TiSiC2 (P3m1, #156), +1% uniaxial strain along [1-100] by r²SCAN → cell parameter a 3.260 Å, unit-cell parameter c 5.119 Å, mass density 3.544 g/cm3, nearest-neighbor distance averaged over all atoms 1.916 Å, shortest Ti nearest-neighbour distance 1.975 Å, longest Ti bond length in the first coordination shell 2.116 Å